First-principles data

HfTiS4 (space group P-3m1) by r2SCAN+rVV10 → hole mass (harmonic mean over directions) 2.573 m_e